Simulation summary

Calculations on Ru3V2Ti in #123 with r2SCAN yield a mass per unit volume of 9.13 g/cm³.
With r2SCAN, we obtain for BaMg3Sn3 in P21/m a D(EF) of 0.19 per eV per atom.
Calculations on GaCoCrC in #164 with r2SCAN yield an E_f of 0.0 eV/atom.
Calculations on In4SrSe7 in #31 with r2SCAN+rVV10 yield a minimum indium–selenium bond distance d_min of 2.55 angstrom and a minimum strontium–selenium bond distance d_min of 3.14 angstrom.
Calculations on Ag2NdGe2 in #139 with r2SCAN yield a mean Nd Bader volume of 21.1 Å³, a mean Ag Bader volume of 19.5 Å³ and a mean Ge Bader volume of 20.7 Å³.
With r2SCAN, we obtain for K4PdP2O8 in #12 an E_f of -2.2 eV/atom.
Calculations on Y2CuInS4 in Cmcm with r2SCAN yield a Pugh's ductility index (B/G) of 1.84, a longitudinal acoustic velocity of 4.74 km/s, a speed of sound (transverse waves) of 2.66 km/s, a mean sound speed of 2.96 km/s, a Debye temperature TD of 311 K and a lower limit of lattice thermal conductivity of 0.70 W/m-K.
With r2SCAN, we obtain for Ga2Ba in #74 a lightness (L*) of 81, a CIE 1976 a* coordinate of 0.00, a CIE 1976 b* coordinate of -2 and a chroma (C*ab) of 2.
Calculations on MnMoV2B4 in #25 with r2SCAN yield a fractional change in magnetic moment per fractional change in volume of 2.38 and a K of 266 GPa.
With r2SCAN, we obtain for PtRh4B2 in #46 an unscreened free-carrier plasma energy ħω_p of 3.59 eV, a lowest unscreened intraband plasma energy over electric-field directions of 3.10 eV, an energy of the lowest-lying plasmon of 12.36 eV, a LSPR quality factor −ε′/ε″ (λ = 633 nm) of 0.55, a fraction of incident sunlight absorbed by an opaque specimen of 31 % and a luminous transmittance of a 10 nm thick film of 22 %.
Calculations on Cu2MnSnTe3S in Cm with r2SCAN+rVV10 shifted to the HSE06 gap yield a RI at 589 nm (25° from the c axis) of 3.05, a n(589 nm) at 36° from the b axis of 3.27 and a n(589 nm) at 55° from the b axis of 3.38.
Calculations on Sc6GaAl3 in P21/m with r2SCAN yield a number of electrons in occupied 3d states per Sc atom of 1.9, a normalized first moment of the occupied Sc 3d projected density of states about EF of -1.41 eV, a number of electrons in occupied 4s states per Ga atom of 1.3, a normalized first moment of the occupied Ga 4s projected density of states about EF of -6.60 eV, a number of electrons in occupied 4p states per Ga atom of 2.6 and a normalized first moment of the occupied Ga 4p projected density of states about EF of -2.23 eV.